RPBE run on zinc-blende SnGe (remark: doubtful: it includes the strain energy of another functional's geometry) finished: ΔHf = 0.0 eV per atom
vdW-DF-cx run on orthorhombic antimony selenide (remark: doubtful: it includes the strain energy of another functional's geometry) finished: ΔHf = -0.3 eV per atom [lab value: formation enthalpy -127 kJ/mol (orthorhombic)]
BLYP+D3 run on Al4GaP5 (space group I-4m2, tetragonal) (remark: doubtful: it includes the strain energy of another functional's geometry) finished: ΔHf = -0.8 eV per atom
PBEsol run on CuNi2Ir (space group Pmmm, orthorhombic) finished: ΔHf = 0.0 eV per atom